LAK on r2SCAN geometries predicts that a Zn atom (bonded to 4 O; 2.49 Å from the defect) at interstitial H (charge +1; as a hydroxyl; nearest metals Zn at 2.4 Å, Zn at 2.5 Å, Zn at 2.5 Å, In at 2.6 Å and In at 3.0 Å) in amorphous In-Ga-Zn oxide (In:Ga:Zn = 2:1:2) (remark: such values missed their lab check; a learned potential made the glass; includes a lasting rearrangement of the glass) has a nuclear quadrupole coupling constant C_Q of ⁶⁷Zn of -17.9 MHz.
DFT (r2SCAN) predicts that a Zn atom (bonded to 4 O and 1 H; to 4 O without the defect; 2.19 Å from the defect) at interstitial H (charge -1; as H on metal; nearest metals Zn at 1.6 Å, In at 1.9 Å, Zn at 2.2 Å, In at 3.2 Å and In at 3.2 Å) in amorphous indium zinc oxide with an atomic In:Zn ratio of 1:1 (remark: such values missed their lab check; a learned potential made the glass; usually not the lowest form at this charge) has a nuclear quadrupole coupling constant C_Q of ⁶⁷Zn of -14.1 MHz and an EFG asymmetry parameter η of 0.69.
LAK on r2SCAN geometries predicts that a Zn atom (bonded to 4 O; 3.31 Å from the defect) at an O vacancy holding one H (charge +1; as H on metal; the missing O was bonded to 1 In and 3 Zn; nearest metals Zn at 1.9 Å, Zn at 1.9 Å, In at 2.4 Å, Zn at 2.8 Å and In at 3.0 Å) in amorphous indium zinc oxide with an atomic In:Zn ratio of 1:2 (remark: such values missed their lab check; a learned potential made the glass; includes a lasting rearrangement of the glass) has a nuclear quadrupole coupling constant C_Q of ⁶⁷Zn of 24.0 MHz.
HSE06 on r2SCAN geometries predicts that a Zn atom (bonded to 3 O; to 4 O without the defect; 1.48 Å from the defect) at an O vacancy (charge 0; the missing O was bonded to 1 Ga and 2 Zn; nearest metals Ga at 1.4 Å, Zn at 1.5 Å, Zn at 2.1 Å, Zn at 3.1 Å and In at 3.5 Å) in amorphous In-Ga-Zn-O (In:Ga:Zn = 2:1:3) (remark: such values missed their lab check; a learned potential made the glass; the sign means little, as η is near 1) has a nuclear quadrupole coupling constant C_Q of ⁶⁷Zn of -19.2 MHz.
LAK on r2SCAN geometries predicts that a Zn atom (neighbours O at 1.92, 1.97 and 2.27 Å; H at 1.59 Å; nearest metal Zn at 2.56 Å; 1.59 Å from the defect) at interstitial H (charge -1; as H on metal; nearest metals Zn at 1.6 Å, Zn at 1.7 Å, In at 3.0 Å, Zn at 3.0 Å and In at 3.1 Å) in amorphous indium zinc oxide with an atomic In:Zn ratio of 1:3 (remark: such values missed their lab check; a learned potential made the glass; the structure isn't a minimum in HSE06; usually not the lowest form at this charge) has a nuclear quadrupole coupling constant C_Q of ⁶⁷Zn of 45.0 MHz and an EFG asymmetry parameter η of 0.70.
LAK on r2SCAN geometries predicts that a Zn atom (bonded to 3 O; to 4 O without the defect; 2.21 Å from the defect) at an O vacancy (charge 0; the missing O was bonded to 1 In and 3 Zn; nearest metals Zn at 1.7 Å, In at 1.8 Å, Zn at 2.1 Å, Zn at 2.2 Å and Zn at 3.2 Å) in amorphous indium zinc oxide with an atomic In:Zn ratio of 1:5 (remark: such values missed their lab check; a learned potential made the glass; includes a lasting rearrangement of the glass) has a nuclear quadrupole coupling constant C_Q of ⁶⁷Zn of 34.7 MHz.
HSE06 on r2SCAN geometries gives a Zn atom (bonded to 3 O; to 4 O without the defect; 2.35 Å from the defect) at an O vacancy holding one H (charge +1; as H on metal; the missing O was bonded to 1 Ga and 3 Zn; nearest metals Ga at 1.8 Å, Zn at 2.0 Å, Zn at 2.3 Å, Zn at 3.1 Å and Ga at 3.4 Å) in amorphous Ga-Zn oxide (Ga:Zn = 1:2) (remark: such values missed their lab check; a learned potential made the glass; includes a lasting rearrangement of the glass) a nuclear quadrupole coupling constant C_Q of ⁶⁷Zn of 49.5 MHz.
DFT (r2SCAN) predicts that a Zn atom (with a share of the trapped electrons; neighbours O at 1.87, 2.13 and 2.18 Å; nearest metal Ga at 2.48 Å; 1.41 Å from the defect) at an O vacancy (charge 0; the missing O was bonded to 1 Ga and 2 Zn; nearest metals Zn at 1.4 Å, Ga at 1.7 Å, Zn at 1.9 Å, Ga at 3.1 Å and Ga at 3.4 Å) in amorphous gallium zinc oxide with an atomic Ga:Zn ratio of 1:1 (remark: such values missed their lab check; a learned potential made the glass) has a nuclear quadrupole coupling constant C_Q of ⁶⁷Zn of -27.2 MHz and an EFG asymmetry parameter η of 0.62.
HSE06 on r2SCAN geometries predicts that a Zn atom (bonded to 4 O; 3.89 Å from the defect) at interstitial H (charge -1; as H on metal; nearest metals In at 1.8 Å, In at 1.8 Å, In at 3.2 Å, In at 3.5 Å and In at 3.6 Å) in amorphous indium zinc oxide with an atomic In:Zn ratio of 2:1 (remark: such values missed their lab check; a learned potential made the glass; usually not the lowest form at this charge; includes a lasting rearrangement of the glass) has a nuclear quadrupole coupling constant C_Q of ⁶⁷Zn of -25.5 MHz.
DFT (r2SCAN) gives a Zn atom (bonded to 4 O; 3.48 Å from the defect) at an O vacancy (charge +2; the missing O was bonded to 1 In, 1 Ga and 2 Zn; nearest metals Ga at 2.2 Å, Zn at 2.2 Å, Zn at 2.3 Å, In at 2.5 Å and Zn at 2.9 Å) in amorphous In-Ga-Zn-O (In:Ga:Zn = 1:3:6) (remark: such values missed their lab check; a learned potential made the glass) a nuclear quadrupole coupling constant C_Q of ⁶⁷Zn of 24.5 MHz and an EFG asymmetry parameter η of 0.87.
DFT (r2SCAN) gives a Zn atom (bonded to 4 O; 3.81 Å from the defect) (the lower in coupling of 2 such) at an O vacancy (charge 0; the missing O was bonded to 2 Ga and 1 Zn; nearest metals Ga at 1.5 Å, Ga at 1.6 Å, Zn at 1.9 Å, Ga at 3.5 Å and Zn at 3.5 Å) in amorphous In-Ga-Zn-O (In:Ga:Zn = 1:3:2) (remark: such values missed their lab check; a learned potential made the glass) a nuclear quadrupole coupling constant C_Q of ⁶⁷Zn of -26.8 MHz and an EFG asymmetry parameter η of 0.57.
LAK on r2SCAN geometries predicts that a Zn atom (bonded to 4 O at 1.90 to 1.97 Å) in amorphous gallium zinc oxide with an atomic Ga:Zn ratio of 2:1 (pristine structure from quench run 7) (remark: such values missed their lab check; a learned potential made the glass) has a nuclear quadrupole coupling constant C_Q of ⁶⁷Zn of 16.5 MHz.